Crystal; Space group; Case; Theory; Specific surface energy [J/m^2]
orthorhombic Pt2PdSi; Cmcm; (131) surface; r²SCAN; 1.57